Simulation summary

crystal & case & theory & remark & integrated s spin density within the atom's PAW sphere [electrons] & p-orbital spin population in the atom's PAW sphere [electrons] & d component of the site-projected spin magnetisation (PAW sphere) [electrons] \\
\hline
low-density a-InGaZnO$_4$ model with ρ = 5.53 g·cm⁻³ & Zn atom (neighbours O at 1.93, 2.02, 2.02 and 2.27 Å; H at 1.88 Å; nearest metal Zn at 2.96 Å; 1.88 Å from the defect) at an O vacancy with one H 2.3 Å away (charge 0; as H on metal; the missing O was bonded to 1 Ga and 2 Zn; the metals nearest to the vacant site are Ga at 1.6 Å, Zn at 2.0 Å, Zn at 2.7 Å, Ga at 3.0 Å and Ga at 3.7 Å) & HSE06 on r2SCAN geometries & a learned potential made the glass; the structure isn't a minimum in HSE06; it may ionize in a larger cell; this form is never the stable one in HSE06 & 0.004 & 0.010 & 0.009 \\